DFT results

| Compound | Space group | System | Functional | Remark | Result |
|---|---|---|---|---|---|
| CuAu-ordered GaAlN2 | P-4m2 | +1% biaxial strain in the (001) plane, other dimensions held | PET-MAD-S 1.6 (machine-learned potential) | - | E(ε) − E(0) 2.967 meV atom⁻¹; ⟨σ$_{∥}$⟩ (tension positive) 4.280 GPa |
| CaF2-type platinum dialuminide | - | +1.6% equibiaxial strain in (110) | EAM (force field) | - | E(ε) − E(0) -2.733 meV atom⁻¹; ⟨σ$_{∥}$⟩ (tension positive) -1.698 GPa |
| rhombohedral GaInN$_{2}$ | R-3m | +3% axial strain along [0001] at fixed cross-section | SevenNet-l3i5 (machine-learned potential) | - | E(ε) − E(0) 10.99 meV atom⁻¹; longitudinal stress in uniaxial tension (+) or compression (−) 10.08 GPa |
| rutile-type silicon(IV) oxide | - | ε_[100] = +1%, uniaxial | PET-OMAD-S (machine-learned potential) | - | E(ε) − E(0) 0.772 meV atom⁻¹; longitudinal stress in uniaxial tension (+) or compression (−) 3.165 GPa |
| hexagonal diamond elemental silicon | - | ε_[11-20] = +1%, uniaxial | MACE-MPA-0 (machine-learned potential) | - | E(ε) − E(0) 0.863 meV atom⁻¹; longitudinal stress in uniaxial tension (+) or compression (−) 1.342 GPa |
| Mg3ZnO4 | Pm-3m | -1% biaxial strain in the (001) plane | PET-MAD-S 1.6 (machine-learned potential) | - | E(ε) − E(0) 1.915 meV atom⁻¹; ⟨σ$_{∥}$⟩ (tension positive) -3.369 GPa |
| tetragonal Zn$_{2}$MgO$_{3}$ | I-4m2 | +2% biaxial strain parallel to (100), zero out-of-plane strain | rigid-ion Morse (force field) | - | E(ε) − E(0) 8.886 meV atom⁻¹; ⟨σ$_{∥}$⟩ (tension positive) 5.768 GPa |
| NiSi3P4 | I-42m | -1.5% biaxial strain in the (001) plane | LDA | - | E(ε) − E(0) 4.532 meV atom⁻¹; ⟨σ$_{∥}$⟩ (tension positive) -2.926 GPa |
| B2NP | P-4m2 | +1% uniaxial strain along [001] | GFN1-xTB (tight binding) | - | E(ε) − E(0) 1.084 meV atom⁻¹; longitudinal stress in uniaxial tension (+) or compression (−) 3.925 GPa |
| zincblende cadmium(II) selenide | - | +1.6% equibiaxial strain in (111) | PBEsol | - | E(ε) − E(0) 3.396 meV atom⁻¹; ⟨σ$_{∥}$⟩ (tension positive) 1.340 GPa |
| trigonal HfSiC$_{2}$ | P3m1 | +3% axial strain along [1-100] at fixed cross-section | PBE | - | E(ε) − E(0) 9.796 meV atom⁻¹; longitudinal stress in uniaxial tension (+) or compression (−) 7.731 GPa |
| trigonal trimagnesium diantimonide (Mg$_{3}$Sb$_{2}$) | P-3m1 | +1.5% equibiaxial strain in (0001) | PBEsol | - | E(ε) − E(0) 3.515 meV atom⁻¹; ⟨σ$_{∥}$⟩ (tension positive) 1.426 GPa |
| T2-Al$_{2}$MgC$_{2}$ | - | -1.6% equibiaxial strain in (11-20) | PET-OMat-S (machine-learned potential) | - | E(ε) − E(0) 5.778 meV atom⁻¹; ⟨σ$_{∥}$⟩ (tension positive) -5.071 GPa |
| tetragonal Sn$_{2}$GeSi | P-4m2 | +3% axial strain along [001] at fixed cross-section | PBEsol | - | E(ε) − E(0) 6.682 meV atom⁻¹ |
| tetragonal SrC2 | I4/mmm | -1% uniaxial strain along [110] | r2SCAN | - | E(ε) − E(0) 0.644 meV atom⁻¹; longitudinal stress in uniaxial tension (+) or compression (−) -1.028 GPa |
| zincblende boron monophosphide | - | ε_[111] = +1.2%, uniaxial | PET-OMat-S (machine-learned potential) | - | E(ε) − E(0) 1.794 meV atom⁻¹; longitudinal stress in uniaxial tension (+) or compression (−) 4.187 GPa |
| antifluorite dipotassium telluride | - | -1% equibiaxial strain in (001) | PET-MAD-S 1.6 (machine-learned potential) | - | E(ε) − E(0) 0.833 meV atom⁻¹; ⟨σ$_{∥}$⟩ (tension positive) -0.288 GPa |
| orthorhombic SnSi$_{3}$ | Fmm2 | -0.5% equibiaxial strain in (001) | GFN1-xTB (tight binding) | - | E(ε) − E(0) 0.465 meV atom⁻¹; ⟨σ$_{∥}$⟩ (tension positive) -0.561 GPa |
| zincblende gallium monoarsenide | F-43m | ε_[001] = +3%, uniaxial | PBE | - | E(ε) − E(0) 5.002 meV atom⁻¹; longitudinal stress in uniaxial tension (+) or compression (−) 2.245 GPa |
| L12 Ag$_{3}$Mg | Pm-3m | -2.4% equibiaxial strain in (001) | r2SCAN | doubtful | E(ε) − E(0) 4.238 meV atom⁻¹ |
| tetragonal LiKTe | P4/nmm | ε_[001] = +2%, uniaxial | LDA | - | E(ε) − E(0) 0.830 meV atom⁻¹; longitudinal stress in uniaxial tension (+) or compression (−) 0.504 GPa |
| trigonal Zn$_{2}$SrSb$_{2}$ | P-3m1 | +4.5% equibiaxial strain in (0001) | PBE | - | E(ε) − E(0) 27.22 meV atom⁻¹; ⟨σ$_{∥}$⟩ (tension positive) 3.133 GPa |
| rutile tin(IV) oxide | - | +4.5% biaxial strain parallel to (001), zero out-of-plane strain | PBEsol | - | E(ε) − E(0) 49.20 meV atom⁻¹; ⟨σ$_{∥}$⟩ (tension positive) 12.92 GPa |
| trigonal SiGe | P-3m1 | ε_[0001] = +1.2%, uniaxial | Tersoff (force field) | - | E(ε) − E(0) 1.504 meV atom⁻¹; longitudinal stress in uniaxial tension (+) or compression (−) 1.886 GPa |
| wurtzite ZnO | P63mc | +1% uniaxial strain along [0001] | PET-OMAD-S+D3(BJ) (machine-learned potential) | - | E(ε) − E(0) 0.488 meV atom⁻¹; longitudinal stress in uniaxial tension (+) or compression (−) 1.370 GPa |
| C15 V$_{2}$Ta | Fd-3m | +3% equibiaxial strain in (001) | PET-OMAD-S (machine-learned potential) | - | E(ε) − E(0) 16.86 meV atom⁻¹; ⟨σ$_{∥}$⟩ (tension positive) 5.995 GPa |
| C | Fd-3m | +1.6% biaxial strain in the (001) plane, other dimensions held | PBE | - | E(ε) − E(0) 10.38 meV atom⁻¹; ⟨σ$_{∥}$⟩ (tension positive) 17.63 GPa |
| PtCoO2 | R-3m | +1.5% biaxial strain in the (0001) plane | CHGNet 0.3.0 (machine-learned potential) | - | E(ε) − E(0) 3.775 meV atom⁻¹; ⟨σ$_{∥}$⟩ (tension positive) 3.237 GPa |
| perovskite potassium metatantalate | - | +1.2% equibiaxial strain in (001) | PBEsol | - | E(ε) − E(0) 5.320 meV atom⁻¹; ⟨σ$_{∥}$⟩ (tension positive) 5.653 GPa |
| Ruddlesden-Popper distrontium titanate | I4/mmm | ε_[001] = -1%, uniaxial | rigid-ion Morse (force field) | - | E(ε) − E(0) 0.649 meV atom⁻¹; longitudinal stress in uniaxial tension (+) or compression (−) -1.513 GPa |
| D022 vanadium trialuminide | - | +1% equibiaxial strain in (001) | MACE-MPA-0 (machine-learned potential) | - | E(ε) − E(0) 2.371 meV atom⁻¹; ⟨σ$_{∥}$⟩ (tension positive) 2.612 GPa |
| B1 columbium carbide | - | +1.6% equibiaxial strain in (111) | PET-OMat-S (machine-learned potential) | - | E(ε) − E(0) 7.565 meV atom⁻¹; ⟨σ$_{∥}$⟩ (tension positive) 6.837 GPa |